compound	space group	case	functional	remark	result
Ni atom dissolved interstitially in amorphous MgAl2O4	-	in charge state 0, mean value across supercells	r2SCAN meta-GGA	not checked against measurements; a learned potential made the glass	barrier to diffuse 10 Å from its lowest-energy site 2.32 eV
gas-phase abstraction Rh(acac)(cod) + CH3 → Rh(CH3C(O)CHC(CH2)O)(cod) + CH4	-	acac: acetylacetonate, cod: 1,5-cyclooctadiene	transition-state theory with Eckart tunneling on ωB97M-V//ωB97X-D3(BJ)	not checked against measurements	log10 P_rxn (per collision, T = 100 °C, high-pressure limit) -9.0; log10 P_rxn (per collision, T = 200 °C, high-pressure limit) -8.1; log10 P_rxn (per collision, T = 300 °C, high-pressure limit) -7.4; log10 P_rxn (per collision, T = 400 °C, high-pressure limit) -6.9
clean (110) facet of RuAl	-	ordered monolayer of the alkyne C6H10 (R-C≡CH → RCC* + ½ H2, R = butyl)	optB88-vdW on rev-vdW-DF2 geometries	not checked against measurements; r2SCAN+rVV10's magnetism here may be an artefact; a small difference, which magnifies errors	ΔE_rxn per additional molecule for a coverage change from 3.19 to 3.99 nm⁻² (exothermic if negative) -3.0 eV; ΔE_rxn per additional molecule for a coverage change from 3.99 to 5.32 nm⁻² (exothermic if negative) -1.8 eV
silicon carbide (SiC)	P6_3mc	F substituting for C at the Si-core basal-plane 90° Shockley partial, 4H polytype, Burgers vector 1/3⟨1-100⟩, line along ⟨11-20⟩, glide plane (0001), core structure: glide set, with the single-period reconstruction, one defect per 12.3 Å of line	HSE06 on r2SCAN geometries	not checked against measurements	charge transition level ε(0/-1) in the bulk, relative to the VBM 3.02 eV
interstitial O near the interface of orthorhombic HfO2(100) on amorphous SiO2	-	1.2 Å into the amorphous SiO2 from interface 1, bonded to 2 O at charge +2, bonded to 1 Hf + 1 Si at charge -2	HSE06 hybrid DFT	one site in one model; a metastable level; this method missed its lab check	(0/-1) charge transition level above the VBM of orthorhombic HfO2 2.74 eV; (0/-1) CTL below the CBM of orthorhombic HfO2 3.29 eV; ε(0/-1) − E_VBM, a-SiO2 3.28 eV; thermodynamic transition level (0/-1), energy below the conduction band minimum of amorphous SiO2 4.20 eV
monoclinic zirconia	P2_1/c	Zr-site Os (Os_Zr), charge +1, spin 3/2, about C1 symmetry, nucleus: Zr with 7 O at 2.04 to 2.25 Å, 3.22 Å from the atom with the most spin	r2SCAN on HSE06 geometries	hardly checked against measurements for such a metal; the isotropic part lacks core polarization; in a test radical the isotropic part was over 25% off the all-electron value	⁹¹Zr dipolar hyperfine term T (A∥ = a_iso + 2T) -0.82 MHz
the gas-phase ligand exchange NbHCl4 + SiH4 → NbH2Cl3 + SiH3Cl	-	-	r2SCAN-D4//ωB97X-D3(BJ)	not checked against measurements	singlet TS enthalpy relative to isolated reactants (T = 298 K) 84.5 kJ/mol
amorphous In-Zn oxide (In:Zn = 1:1)	-	O atom (bonded to 2 In and 2 Zn; 3.58 Å from the defect) at interstitial H (charge -1; as H on metal; nearest metals Zn at 1.6 Å, In at 2.0 Å, Zn at 2.4 Å, Zn at 2.7 Å and Zn at 3.1 Å)	HSE06 on r2SCAN geometries	such values missed their lab check; a learned potential made the glass; usually not the lowest form at this charge; includes a lasting rearrangement of the glass; the sign means little, as η is near 1	C_Q(¹⁷O) -2.82 MHz
W diffusion along the Σ13 (31-40)[0001] symmetric tilt grain boundary in hcp Ru	-	-	RPBE	the same calculation in r2SCAN missed its lab check	W_Ru–V_Ru pair migration barrier along [0001] 1.50 eV; W_Ru–V_Ru pair migration barrier along [5-720] 1.57 eV; W interstitial(cy) migration barrier along [0001] 0.78 eV
an O vacancy with added NH near the interface of amorphous HfO2 on monolayer WS2	-	1.1 Å into the amorphous HfO2 from interface 1	TASK	one site in one model; shallow levels aren't counted; the passivant doesn't stay bonded at the defect	lowest-energy charge state when the Fermi level lies at the monolayer WS2 valence-band edge 2 e; stable defect charge at E_C − E_F = 0 in 1L WS2 0.00 e
clean Co(0001)	-	surface Co atom (bonded to 9 Co, and to C and O of the adsorbate; 0.1 Å above the adsorbate-free surface's top heavy atom) beside the adsorbed product of the step OMe* → H2C=O* + H* (earlier: OMe is adsorbed alone), adsorbate coverage of 1.19 per nm²	r2SCAN ΔSCF on r2SCAN+rVV10 geometries	the product may have lower forms; about the mean of a spin-split line	Co 2p3/2 core-level shift with respect to the substrate line 0.00 eV; Co 2p3/2 initial-state shift vs. the substrate line -0.14 eV; final-state term of ΔE_B(Co 2p3/2) relative to the substrate peak 0.14 eV
beta-Ga2O3	C2/m	Sr on Ga's site, charge +1, spin 1, on the Ga site with 6 O at a mean 2.00 Å, about Cs symmetry, nucleus: Ga with 6 O at 1.93 to 2.07 Å, 2.07 Å from the atom with the most spin, mean of 2 alike	PBEsol on HSE06 geometries	a lower, rearranged state exists	e²qQ/h for ⁶⁹Ga 11.8 MHz; site spin magnetisation (Voronoi-cell integration) -0.002 electrons
InGaZnO4 (R3m) with Re on 11.1% of the Ga sites (1.4×10²¹ cm⁻³)	-	crystal with Ga and Zn in separate layers, periodic array of neutral dopants, at the undoped r2SCAN lattice, site symmetry m, no spin-orbit coupling	HSE06 on r2SCAN geometries	not checked against measurements; another form is close in energy, and other methods may prefer it	mean energy of the minority-spin Re d level in the conduction band above the valence band edge 5.53 eV; lower edge of the minority-spin Re d resonance in the conduction band relative to the valence band maximum 5.27 eV; upper edge of the minority-spin Re d resonance in the conduction band relative to the VBM 5.75 eV; occupancy of the minority-spin Re d resonance in the conduction band 0.0 %; share on Re of the minority-spin Re d level in the conduction band 71 %
substrate-free HfO2 film 6 cation layers thick, cut parallel to the (001) plane of the monoclinic P21/c crystal	-	2×1 in-plane supercell, bare slab, 1 La replacing Hf plus 1 F replacing O in a 53 Å² cell, dopants in the topmost cation layer	r2SCAN+rVV10	not checked against measurements	shortest d(La–F) 2.72 Å; mean change of the bond vectors well away from the dopants 0.01 Å
amorphous In-Ga-Zn-O (In:Ga:Zn = 4:1:1)	-	O atom (bonded to 2 In and 1 Ga; 3.68 Å from the defect) at an O vacancy holding one H (charge -1; as H on metal; the missing O was bonded to 2 In, 1 Ga and 1 Zn; nearest metals Zn at 2.0 Å, In at 2.2 Å, In at 2.3 Å, Ga at 2.5 Å and Ga at 3.3 Å)	r2SCAN meta-GGA	such values missed their lab check; a learned potential made the glass; it may ionize in a larger cell; metals trap two of the electrons, and in HSE06 such forms are almost never as stable as charge +1	C_Q(¹⁷O) 4.53 MHz; quadrupolar asymmetry 0.41
magnesium oxide (MgO)	Fm-3m	O-site N (N_O), charge +4, Cs symmetry, local vibrational mode: the 3rd highest of 4, mainly a stretch of Mg-N	PBEsol at r2SCAN's lattice	its lab check passed, but had no case like this; may lie within the host's longitudinal optical band	harmonic wavenumber 719 1/cm